DFT-r2SCAN predicts that the GaNbCo₂(111) surface (space group Fm3̄m) has a surface energy of 2.7 J/m2. DFT-PBEsol predicts that the Ni₇Mg₂(010) surface (space group C2/m) has a surface energy of 1.9 J/m2. DFT-r2SCAN gives the TlAlC₂O₆(0001) surface (space group R3̄) a surface energy of 0.2 J/m2. DFT-r2SCAN gives the (10-11) surface of Zn4MnS5 (space group P3m1) (remark: may be polar) a surface energy of 0.6 J/m2. DFT-r2SCAN predicts that the Zn₂CdO₃(331̄) surface (space group Cc) has a surface energy of 1.1 J/m2. DFT-r2SCAN gives the LiSi₂P₃(010) surface (space group Cc) a surface energy of 0.8 J/m2. DFT-r2SCAN predicts that the Tc₂MoV₈(401̄) surface (space group C2/m) has a surface energy of 3.2 J/m2. DFT-r2SCAN predicts that the (110) surface of BaInO3 (space group Pm-3m) has a surface energy of 0.8 J/m2. DFT-r2SCAN predicts that the Mo₃Ti₃B₄(010) surface (space group Amm2) has a surface energy of 3.4 J/m2. DFT-r2SCAN gives the V₃LaO₉(111) surface (space group P2₁/m) a surface energy of 0.4 J/m2. r²SCAN+rVV10 gives the Sb₄As₂Se₃(0001) surface (space group P3̄m1) a surface energy of 0.2 J/m2. DFT-r2SCAN predicts that the (110) surface of ZrTiAs (space group I4/mmm) has a surface energy of 1.8 J/m2. r²SCAN+rVV10 predicts that the MnNbOF₅·4H₂O(001) surface (space group P2₁) has a surface energy of 0.4 J/m2. r²SCAN+rVV10 predicts that the (010) surface of KGe2N3 (space group Cmc21) has a surface energy of 1.3 J/m2. DFT-r2SCAN gives the olivine-type calcium thiosilicate(210) surface a surface energy of 0.7 J/m2. DFT-r2SCAN gives the (10-10) surface of Ga2Se3 (space group R-3c) a surface energy of 0.1 J/m2.